Computed values

We ran r²SCAN on monoclinic Li4Mn3FeAs4O16 (Pm, no. 6) (remark: not the ground state) and found that its magnetization M is 0.68 μ_B/atom.